First-principles data

r2SCAN predicts that V migration by the vacancy mechanism in W (Im-3m) (path: the lowest for long-range travel, on W's site, paired with a vacancy of W) (remark: a rival form or path lies close; the same calculation in PBEsol missed its lab check) has an activation volume for migration (positive when the barrier increases with pressure) of 0.7 Å³, a strain derivative of the migration barrier for biaxial strain in the (110) plane (tensile positive), minimum over orientations of -79 meV/%, a highest slope of migration energy vs. tensile biaxial strain in the (110) plane among hop orientations of 48 meV/%, a lowest (signed) strain coefficient of the migration energy among orientations, under uniaxial tension along [100] of -8 meV/% and a max. dE_m/dε over orientations (uniaxial stress ∥ [100], tensile ε > 0) of -3 meV/%.
r2SCAN gives Ga migration by the interstitial mechanism in alpha-quartz GeO2 (P3121) (path: the lowest for long-range travel along one line, charge +3) (remark: a rival form or path lies close; not checked against measurements) an activation volume for migration (positive when the barrier increases with pressure) of -1.2 Å³, a strain derivative of the migration barrier for biaxial strain in the (001) plane (tensile positive) of -4 meV/%, a lowest (signed) strain coefficient of the migration energy among orientations, under uniaxial tension along [100] of -13 meV/% and a max. dE_m/dε over orientations (uniaxial stress ∥ [100], tensile ε > 0) of 22 meV/%.
r2SCAN predicts that diffusion of the Zr_Sc-V_Sc complex in cubic scandia (Ia-3, #206) (path: the lowest for long-range travel, charge -2) (remark: a rival form or path lies close; not checked against measurements) has an activation volume for migration (positive when the barrier increases with pressure) of -4.4 Å³, a strain derivative of the migration barrier for biaxial strain in the (001) plane (tensile positive), minimum over orientations of -95 meV/%, a highest slope of migration energy vs. tensile biaxial strain in the (001) plane among hop orientations of 183 meV/%, a lowest (signed) strain coefficient of the migration energy among orientations, under uniaxial tension along [110] of -86 meV/% and a max. dE_m/dε over orientations (uniaxial stress ∥ [110], tensile ε > 0) of 142 meV/%.
r2SCAN gives Mn migration by the vacancy mechanism in rock-salt TiN (Fm-3m) (path: the lowest for long-range travel, on Ti's site, paired with a vacancy of Ti) (remark: a rival form or path lies close; not checked against measurements) an activation volume for migration (positive when the barrier increases with pressure) of 6.2 Å³, a strain derivative of the migration barrier for biaxial strain in the (001) plane (tensile positive), minimum over orientations of -196 meV/%, a highest slope of migration energy vs. tensile biaxial strain in the (001) plane among hop orientations of -170 meV/%, a lowest (signed) strain coefficient of the migration energy among orientations, under uniaxial tension along [100] of -80 meV/% and a max. dE_m/dε over orientations (uniaxial stress ∥ [100], tensile ε > 0) of -59 meV/%.